* Al5P4As [I-4m2]: DFT-r2SCAN lowest optical-branch frequency at the BZ center (negative for an imaginary mode) 92.54 cm-1, directionally averaged lattice thermal conductivity κL at room temperature 53.88 W/mK, lattice thermal conductivity κ⊥ (normal to c) at room temperature 64.63 W/mK, Tr(κL)/3 at room temperature with zero isotopic mass variance 53.88 W/mK